| formula | symmetry | case | lab value | method | remark | result |
|---|---|---|---|---|---|---|
| cadmium tin phosphide (CdSnP2) | R3m | Sb incorporated on the Sn sublattice, sublattice concentration 1/7 | - | PBE | - | ΔE_sub 0.87 eV |
| Ag2AuSn | P3m1 | - | - | LDA | doubtful | density of states within about 0.4 eV of the Fermi energy 0.297 states/eV per atom |
| IrCoNiSi6 | I4mm | (100) surface, 3.8 Å film | - | PBE | doubtful: it includes the strain energy of another functional's geometry | E_surf 1.47 J/m² |
| CSi3 | Pm | - | - | PBEsol | - | unit-cell parameter a 6.107 Å; b-axis lattice constant 3.321 Å; unit cell dimension c 8.682 Å |
| CrWCN | Pmm2 | vanadium incorporated on the Cr sublattice, x_V = 12.5% | - | LDA | - | density of states within about 0.4 eV of the Fermi energy 0.381 states/eV per atom |
| Al6SbP2As3 | P31m | - | - | PBE | - | volume 23.6 Å³/atom |
| Ta5MoC6 | C2/m | (100) surface, 9.4 Å film | - | PBEsol | - | E_vac − EF 4.31 eV |
| GaInO3 | R3c | - | GaInO3 (β-Ga2O3 type, C2/m): band gap = 3.3 eV (approximate) | GW (G₀W₀@PBE) | - | calculated bandgap energy 3.16 eV |